Calculated properties

With HSE06 hybrid DFT, we obtain for a neutral antimony-on-ruthenium antisite defect (SbRu) in HfRuSb (F-43m) (24-atom host supercell) an electronic density of states near the Fermi level (within about 0.4 eV) of 0.362 states/eV per atom.
Calculations on Si substituting for Al in Y3ZnAl2 (P4/mmm) (1 in 8) with BEEF-vdW yield an electronic density of states near the Fermi level (within about 0.4 eV) of 0.571 states/eV per atom.
Calculations on a neutral B interstitial in CrPd14Ag (P4/mmm) (32-atom cell) with r2SCAN meta-GGA yield an electronic density of states near the Fermi level (within about 0.4 eV) of 1.103 states/eV per atom, a spin polarization near the Fermi level of 26.91 %, a net μ_spin per cell of 3.707 μ_B and a largest local magnetic moment (spin contribution) of 3.340 μ_B.
Calculations on Hf₃RhCo₂ (P4/mmm) with DFT (PBEsol) yield an electronic density of states near the Fermi level (within about 0.4 eV) of 0.945 states/eV per atom, a spin polarization near the Fermi level of -4.71 % and a largest local magnetic moment (spin contribution) of 0.484 μ_B.
Calculations on substitutional antimony on the tin site (SbSn) (6-fold site) in LaRuSn₃ (I4mm) (substituted fraction x = 1/15) with rev-vdW-DF2 yield an electronic density of states near the Fermi level (within about 0.4 eV) of 0.414 states/eV per atom.
Calculations on ordered Hf₀.₅Zr₀.₅Au (P4mm) with WC yield an electronic density of states near the Fermi level (within about 0.4 eV) of 0.517 states/eV per atom.
With r2SCAN meta-GGA, we obtain for Ti substituting for Sc (12-fold site) in Sc6RhAs2 (P31m) (1 in 18) an electronic density of states near the Fermi level (within about 0.4 eV) of 1.021 states/eV per atom.
With r²SCAN+SOC, we obtain for La₄NiGa₃ (Pmm2) an electronic density of states near the Fermi level (within about 0.4 eV) of 0.912 states/eV per atom.